Simulation summary

## substitutional W on Si sites at the WSi$_2$(110)/TiN(111) interface (tetragonal WSi$_2$, Ti-terminated TiN), 1 antisite/0.71 nm², 4:9 surface-cell match, twist angle 0.2°, strain in TiN of 1.2% and 0.4%
r²SCAN results
remark: not checked against measurements; an idealized interface, with no sites tried inside the TiN; the conductor would break within itself first
free-surface segregation energy from a substitutional site in bulk WSi2 (negative if bound) (antisite atom on the TiN fracture surface): 0.08 eV

## C substituting for Si at the coincidence interface of tetragonal WSi2(110) with Si-terminated 3C-SiC(111), interfacial solute density of one atom per 0.71 nm², 4:9 surface cells in coincidence at 0.2°, SiC side strained by -1.7% and -2.5%
r²SCAN results
remark: not checked against measurements; an idealized interface, with no sites tried inside the SiC; a lower, rearranged form isn't counted; may not be fully relaxed
free-surface segregation energy from a substitutional site in bulk WSi2 (negative if bound) (solute on the WSi2 fracture surface): -1.83 eV

## substitutional Si on W sites at the WSi$_2$(110)/TaN(0001) interface (tetragonal WSi$_2$, Ta-terminated WC-type TaN), 1 antisite/0.71 nm², 4:9 surface-cell match, twist angle 0.2°, strain in TaN of 3.1% and 2.3%
r²SCAN results
remark: not checked against measurements; an idealized interface, with no sites tried inside the TaN; the host has moments that may be an artifact; the conductor would break within itself first
free-surface segregation energy from a substitutional site in bulk WSi2 (negative if bound) (antisite atom on the WSi2 fracture surface): -4.80 eV